| crystal | space group | method | formation enthalpy [eV per atom] |
|---|---|---|---|
| AgPbBiTe3 | P3m1, trigonal | r2SCAN+rVV10 | -0.27 |
| In2GeTe | I-42d, tetragonal | HSE06+D3 | -0.15 |